Computed values

| Crystal | Symmetry | Case | Theory | Remark | Result |
|---|---|---|---|---|---|
| ZrF₄(1̄11) in the β phase | - | top Zr atom (originally bonded to 6 F) carrying 1 C2H5 (the surface has 1 F fewer), 1.80 nm² cell | r2SCAN+rVV10 | - | Bader charge of the Zr atom 2.65 e; Σq_Bader over the ligands -0.33 e; displacement of the Zr atom away from the surface -0.01 Å; shortest Zr–surface bond length 2.00 Å; number of remaining Zr–surface bonds 5 |
| aqueous [MnF5]²⁻ | - | square pyramidal, quintet | B3LYP-D4/C-PCM with no outer waters | - | highest ν_harm 524 1/cm |
| free pair of neutral titanium and rubidium atoms | - | lowest electronic state found, relative to the separate atoms | scalar-relativistic ωB97M-V | not checked against measurements | two-body interaction energy at 1.2 Å separation 60.27 eV; two-body interaction energy at 1.3 Å separation 41.26 eV; two-body interaction energy at 1.4 Å separation 28.35 eV; two-body interaction energy at 1.5 Å separation 19.53 eV; two-body interaction energy at 1.6 Å separation 13.46 eV; two-body interaction energy at 1.8 Å separation 6.382 eV |
| gas-phase reaction GeCl2(NMe3) → GeCl2 + NMe3 | - | - | a collision-limit estimate on ωB97M(2)//PBE0-D3(BJ) | not checked against measurements | maximum possible log10 k∞ at 200 °C, k∞ in s⁻¹ 5.8; maximum possible log10 k∞ at 300 °C, k∞ in s⁻¹ 7.9; maximum possible log10 k∞ at 400 °C, k∞ in s⁻¹ 9.4 |
| amorphous SiO₂ surface with a free OH density of 1.4 nm⁻² | - | one impact of a neutral 25 eV Ar atom, incident along the normal, aimed at a point 0.1 Å from the middle of the widest gap between the top atoms, on a line that passes 0.78 Å from O 3.4 Å below the top and 1.48 Å from Si 3.7 Å below the top, slab at 0 K, depths below the host's highest atom, negative above it | r2SCAN molecular dynamics | one trajectory, not a mean; a learned potential made the glass | distance from the projectile to the nearest atom at 34.4 fs 1.91 Å; distance from the projectile to the nearest atom at 47.3 fs 2.13 Å; distance from the projectile to the nearest atom at 137.3 fs 2.57 Å; distance from the projectile to the nearest atom at 183.8 fs 2.68 Å; distance from the projectile to the nearest atom at 213.8 fs 2.18 Å; distance from the projectile to the nearest atom at 258.8 fs 3.27 Å |
| interstitial chlorine in amorphous InGaZnO₄ | - | at a site where it rests at charge -1 as a chloride ion, with Cl bonded to Zn at 2.35 Å, In at 2.49 Å, Fermi level at the conduction band minimum, against ½Cl2 | DFT-r2SCAN | a learned potential made the glass; not checked against measurements; one site in one model | E^f (q = -1) -1.13 eV |
| formation of neutral [In(C₂O₄)(OH)(H₂O)₃] and H⁺ from the [In(C₂O₄)(H₂O)₄]⁺ cation in water | - | ligand, in any protonation state: oxalate | PBE0-D3(BJ)/SMD//B3LYP-D4 with 12 explicit outer waters | the same calculation in ωB97M-V/SMD missed its lab check; the method's mean absolute error on like measurements is 2.2 log units; a structure keeps a stray imaginary mode | ionisation constant pKa at 25 °C 5.2 |
| zinc blende AlN with Zn on 8.33% of the cation sites and Ti on 8.33% of the cation sites | - | stress-free, one quasi-random Al40Zn4Ti4N48 cell | DFT (LDA) | not checked against measurements | relative energy (wurtzite phase = 0) 24.8 meV per formula unit |
| reaction HfClBr₃⁺(g) → HfBr₃(g) + Cl⁺(g) | - | - | ωB97M-V//ωB97X-D3(BJ) | not checked against measurements | 0 K dissociation energy 7.69 eV |
| the reaction Ni(CH2CHCH2)(Cp)* → Ni(Cp)* + CH2CHCH2* on Al/Ni-terminated NiAl(110) | - | - | harmonic transition-state theory on optB88-vdW//rev-vdW-DF2 | the same calculation in rev-vdW-DF2 missed its lab check on barriers; DFT didn't follow the whole path | log10 of the forward rate coefficient in s⁻¹ at 200 °C -1.3; log10 of the forward rate coefficient in s⁻¹ at 300 °C 1.0; log10 of the forward rate coefficient in s⁻¹ at 400 °C 2.6; log10 of the reverse rate constant in s⁻¹ at 300 °C, per site at unit coverages -9.7; log10 of the reaction probability per incident gas molecule at 300 °C -10.0 |
| cleavage of the Si–O bond by H₂SO₄ in water for the Si(OSiH₃)F₂-OSiH₃ cluster model of SiO₂ | - | 3 further explicit waters, etchant at 1 mol/L, its parts already together, associative path | ωB97M-V/SMD//B3LYP-D4 | this method missed its lab check | effective activation Gibbs energy at 25 °C (maximum rise above the lowest preceding minimum, reactants included) 70.5 kJ/mol; log10 of the per-bond transition state theory rate in s⁻¹ at 25 °C with 1 M preformed etchant complex 0.4 |
| HCl adsorbed on amorphous Al2O3 with 7.2 OH per nm² | - | coverage 0.90 per nm², reacted: split into Cl (on Al) and H (on O), 1 Cl-H bond opened | ωB97M-V//r2SCAN+rVV10 | not checked against measurements; one small patch, and a learned potential made the glass; the surface is metastable, as it has a lower form; other products may be lower | E_ads for reactive adsorption from the gas phase (negative if exothermic) -1.40 eV |
| a-HfO₂ (6.7 OH/nm²) | - | reaction [C6H5S]* + HfCl4 → Cl* + [C6H5S]HfCl3 at a full inhibitor layer of benzenethiol (bound by PhSH + OH* → C6H5S* + H2O; 4.2 per nm²), 1.19 nm² cell, gas at 10 Pa | transition-state theory on optB88-vdW//r2SCAN+rVV10 | not checked against measurements; in the adsorbed product the ligand only bridges to the surface; one patch of a glass that a learned potential made; other bonds change too; with estimated vibrations | log10 of the site-normalized net reaction rate in s⁻¹ at 150 °C, with competing channels neglected -3.5; log10 of the site-normalized net reaction rate in s⁻¹ at 250 °C, with competing channels neglected -3.1; log10 of the site-normalized net reaction rate in s⁻¹ at 350 °C, with competing channels neglected -2.8 |
| Al(N(CH₃)₂)I* → Al(N(CH₃)₂)* + I* on the Al/Sc-terminated Al₃Sc(111) surface | - | - | harmonic transition-state theory on r2SCAN+rVV10//rev-vdW-DF2 | the same calculation in rev-vdW-DF2 missed its lab check on barriers | log10 of the forward rate coefficient in s⁻¹ at 200 °C 10.7; log10 of the forward rate coefficient in s⁻¹ at 300 °C 11.3; log10 of the forward rate coefficient in s⁻¹ at 400 °C 11.7; log10 of the reverse rate constant in s⁻¹ at 300 °C, per site at unit coverages 10.1 |
| gaseous ZnMe(OPh) | - | name: methyl(phenoxo)zinc | PBE0-D3(BJ)//ωB97X-D3(BJ) | not checked against measurements | vertical ionization potential 7.77 eV; IP_ad 7.50 eV; EA (adiabatic) 0.31 eV; vertical electron detachment energy of the anion 1.51 eV |
| non-crystalline In–Ga–Zn oxide with [In]:[Ga]:[Zn] = 2:1:2 | - | O atom (bonded to 2 In and 2 Zn; to 1 In and 2 Zn without the defect; 2.83 Å from the defect) at an O vacancy holding one H (charge -1; as H on metal; the missing O was bonded to 2 In and 2 Zn; nearest metals In at 2.2 Å, In at 2.2 Å, Zn at 2.5 Å, Zn at 2.9 Å and Zn at 3.0 Å) | HSE06 on r2SCAN geometries | such values missed their lab check; a learned potential made the glass; it may ionize in a larger cell; metals trap two of the electrons, and in HSE06 such forms are almost never as stable as charge +1; includes a lasting rearrangement of the glass | electric quadrupole coupling constant C_Q of the O-17 nucleus -1.96 MHz |
| tetragonal CaCu₂Ge₂ | I4/mmm, No. 139 | - | DFT-r2SCAN | not checked against measurements | Ge s-orbital share of the PDOS at EF 5 %; percentage Ge p character of the projected density of states at the Fermi level 58 % |
| 4H-SiC | P63mc | B on C's site, 4H polytype, charge +1, spin 1, on the quasi-cubic site of C, about Cs symmetry, nucleus: Si with 4 C at 1.88 to 1.90 Å, 3.21 Å from the atom with the most spin | PBEsol on HSE06 geometries | the ground state is unsure; the isotropic part lacks core polarization | isotropic hyperfine constant a(²⁹Si) 3.48 MHz; b(²⁹Si) (A∥ = a + 2b) 0.58 MHz |
| F-43m InP host with carbon incorporated at 3.12% of the indium lattice positions (6.1×10²⁰ cm⁻³) | - | periodic array of neutral dopants, at the undoped r2SCAN+rVV10 lattice, site symmetry 3m, no spin-orbit coupling | DFT-r2SCAN | not checked against measurements; another form is close in energy, and other methods may prefer it | energy of the lowest majority-spin VBM-derived level relative to the undoped VBM -0.171 eV; spectral wt. (lowest VB-edge sublevel, maj. spin) 8 %; energy shift on doping of the second-lowest component of the split valence band maximum in the majority-spin channel -0.031 eV; spectral weight of the second-lowest VBM-derived level (majority spin) 60 %; shift on doping of the third-lowest level into which the valence band edge splits (majority spin) 0.364 eV; spectral weight of the third-lowest level into which the valence band edge splits (majority spin) 21 % |
| HfI₄/C54-TiSi₂(001), clean surface | - | coverage 0.64 per nm², intact | optB88-vdW | the thin slab distorts; the surface is metastable, as it has a lower form | closest bonding distance of adsorbate Hf to surface Si 2.60 Å |
| vacancy-compensated Mg-doped wurtzite Al₀.₆₇Sc₀.₃₃N (Mg on 6.25% of cation sites, vacancies on 2.08% of N sites) | - | stress-free, one quasi-random Al29Sc16Mg3N47 cell, uniform polarization reversal through the layered hexagonal structure | DFT-PBEsol | the same calculation in r2SCAN+rVV10 missed its lab check; real films switch at far lower fields | intrinsic coercive field from the maximum slope of the switching path, forward 7.4 MV/cm; intrinsic coercive field from max. dE/dP along the path, backward switching 6.6 MV/cm |
| free pair of neutral helium and arsenic atoms | - | lowest electronic state found, head-on collision, by centre-of-mass energy | scalar-relativistic CCSD(T) | not checked against measurements | turning-point distance for a collision energy of 1 eV 2.011 Å; turning-point distance for a collision energy of 3 eV 1.484 Å; turning-point distance for a collision energy of 10 eV 1.072 Å; turning-point distance for a collision energy of 30 eV 0.829 Å; turning-point distance for a collision energy of 100 eV 0.590 Å; turning-point distance for a collision energy of 300 eV 0.3882 Å |
| non-crystalline In–Ga–Zn oxide with [In]:[Ga]:[Zn] = 2:1:1 | - | O atom (bonded to 2 In, 1 Ga and 1 Zn; 3.58 Å from the defect) at an O vacancy holding one H (charge -1; as H on metal; the missing O was bonded to 3 In and 1 Zn; nearest metals Zn at 1.9 Å, In at 2.2 Å, In at 2.2 Å, In at 2.8 Å and Zn at 3.5 Å) | DFT-r2SCAN | such values missed their lab check; a learned potential made the glass; it may ionize in a larger cell; metals trap two of the electrons, and in HSE06 such forms are almost never as stable as charge +1 | electric quadrupole coupling constant C_Q of the O-17 nucleus 1.93 MHz; EFG asymmetry parameter η 0.59 |
| one Sc atom on free-standing monolayer 1H-WSe2 with one W vacancy | - | - | RPBE on r2SCAN+rVV10 geometries | the same calculation in r2SCAN+rVV10 missed its lab check | adsorption energy at the most stable site, relative to the isolated atom (positive = bound) 8.96 eV; transition-state energy relative to the isolated atom, for passage through the sheet -4.54 eV; energy at the most stable site relative to an adatom on the pristine sheet -8.06 eV; saddle-point energy for permeation through the sheet, relative to an adatom on the pristine sheet -3.63 eV |
| Ta(HCl)(NH)Cl on N-terminated ε-TaN(101̄1) | - | - | rev-vdW-DF2 | this method missed its lab check; some starts fell apart, so it may be short-lived | formation energy taking Ta(s), HCl(g), NH₃(g) and H₂(g) as the reference states -3.61 eV |
| Si-terminated MnP-type RhSi(011) with Mg substituted for one Rh atom 0.8 Å below the surface | - | axes b < a < c, Mg relaxes off the site | rev-vdW-DF2 | - | height of the magnesium atom over the uppermost atoms of the pristine surface 0.27 Å; Mg displacement from the ideal lattice site 1.08 Å; shortest Mg–Si distance 2.62 Å; shortest Mg–Rh distance 2.71 Å; atoms-in-molecules (AIM) charge of magnesium 1.45 e; maximum displacement of the host atoms 0.36 Å |
| hydrogen-containing amorphous carbon (36 at.% H, cell formula C₉₆H₅₄) | - | one Kr atom, at one cell's lowest site, centred 2.65 Å from the nearest atom of the undisturbed glass, closest contact Kr to H 2.71 Å | r2SCAN on r2SCAN+rVV10 geometries | not checked against measurements; the glass is a bond-switching model | incorporation energy E_inc (free-gas reference, negative means bound) 0.02 eV |
| Pd single atom + 21.8° 5/7 tilt GB (N-N bonds) in free-standing h-BN monolayer | - | - | RPBE on r2SCAN+rVV10 geometries | the same calculation in r2SCAN+rVV10 missed its lab check | adsorption energy at the most stable site, relative to the isolated atom (positive = bound) 0.57 eV; transition-state energy relative to the isolated atom, for passage through the sheet 2.18 eV; energy at the most stable site relative to an adatom on the pristine sheet -0.09 eV; saddle-point energy for permeation through the sheet, relative to an adatom on the pristine sheet 2.66 eV |
| Te-substituted rutile TiO₂ (3 Te_Ti per 8-f.u. cell) | - | one quasi-random cell, stress-free, space group C2, the ideal rutile cell's axes a ≤ b, single domain at 0 K and fixed strain | DFT-PBEsol | the same calculation in r2SCAN+rVV10 missed its lab check; the cell is polar, so this may be a frozen ferroelectric's response; undoped rutile TiO2 comes out much too soft | smallest principal static dielectric constant εs,min 13.7; middle eigenvalue of the static dielectric tensor 76.8; ε_static (largest eigenvalue) 92.9 |
| non-crystalline In–Ga–Zn oxide with [In]:[Ga]:[Zn] = 4:1:1 | - | Zn atom (neighbours O at 1.92, 1.98 and 2.06 Å; H at 1.74 Å; nearest metal Zn at 2.74 Å; 1.74 Å from the defect) at interstitial H (charge -1; as H on metal; nearest metals Zn at 1.7 Å, In at 2.3 Å, In at 2.4 Å, In at 2.5 Å and In at 3.0 Å) | HSE06 on r2SCAN geometries | such values missed their lab check; a learned potential made the glass; usually not the lowest form at this charge; includes a lasting rearrangement of the glass; the sign means little, as η is near 1 | ⁶⁷Zn NQCC (C_Q) 24.0 MHz; EFG asymmetry parameter η 0.92 |
| *AlH₂Cl → *AlHCl + *H on the Al/Rh-terminated RhAl(110) facet | - | - | r2SCAN+rVV10//rev-vdW-DF2 | this method puts whole depositions too far uphill; a bond is so stretched that an adsorbate may be little more than its pieces | energy change of the surface reaction, each species adsorbed on its own -0.15 eV |
| P4mm BaTiO₃(001) ferroelectric capacitor with RuO₂-terminated SrRuO₃(001) top and bottom electrodes in short circuit | - | 17 cation planes thick, ending in BaO, cubic perovskite SrRuO3 strained to fit the film, abrupt single-domain model | HSE06 band edges on the r2SCAN+rVV10 line-up | this method missed its lab check; sensitive to spin | Schottky barrier for electrons ΦBn (P away from the contact) 1.47 eV; electron barrier Φe at the interface with positive bound polarization charge 0.71 eV; hole Schottky barrier height with polarization pointing away from the interface 1.84 eV; depth of the valence-band maximum below the electrode Fermi level (P toward the interface) 2.61 eV |